Simulation summary

At the DFT (PBEsol) level, RuO2 in P42/mnm (rutile-type structure, in tension along [110], other stresses relaxed) shows a true axial stress σ_t under 1% tensile strain of 4.37 GPa, a true axial stress σ_t under 2.5% tensile strain of 10.4 GPa and a true axial stress σ_t under 3.8% tensile strain of 14.8 GPa.
At the r²SCAN+rVV10 level, Re_6/1T-HfS2 (monolayer) (most stable structure located, not reacted with the substrate) (remark: this method missed its lab check; a much lower form may have been missed; a larger cell may hold a lower, longer shape; rests on an intact structure that is metastable against reacting with the surface; the program warned about an electronic state; the flat form isn't level) shows an adatom detachment energy (one atom, final state an isolated adatom) of 2.45 eV.